Computed values

ωB97M-V/SMD//B3LYP-D4 run on second transition state in the aqueous cleavage of the Si-Br bond of Si(SiH3)3-Br (a cluster model of silicon after a halogen's etch) by water, 4 further explicit waters, in pure water, associative path; at this point: Si-Br breaks and H transfer finished: Si-Br Wiberg bond order (bond to the leaving group) = 0.19, intrinsic atomic orbital charge on the central Si = 0.39 e, intrinsic atomic orbital charge on the leaving Br = -0.73 e